Within PBEsol, the (0001) facet of hexagonal Hf3ZrIn3 in No. 176 (5.0 Å film) is found to have a γ_surf of 1.36 J m-2. Within MEAM (force field), the (11-20) surface of Fe3CoNi3 in R3m (3.7 Å film) is found to have a γ_surf of 2.15 J m-2. The (110) facet of monoclinic ordered Ba0.5Sr1.5Cu in No. 12 (12.5 Å film) was studied in PET-OMat-S (machine-learned potential), where its γ_surf equals 0.44 J m-2. Within PBEsol, the (11-20) surface of KNaCu2Te2 in P-3m1 (6.6 Å film) is found to have a γ_surf of 0.45 J m-2. The (10-10) surface of LuAgTe2 in P-3m1 (11.1 Å film) was studied in PET-OMAD-S (machine-learned potential), where its γ_surf equals 0.41 J m-2. The (010) facet of orthorhombic Cs2Se in No. 43 (9.6 Å film) was studied in LDA (remark: doubtful: it includes the strain energy of another functional's geometry), where its γ_surf equals 0.13 J m-2. Within LDA, the (11-20) facet of NiAs-type AlP (8.9 Å film) is found to have a γ_surf of 1.22 J m-2. The (010) facet of monoclinic Zr2NiCu in No. 11 (6.2 Å film) was studied in r2SCAN+rVV10, where its γ_surf equals 2.20 J m-2.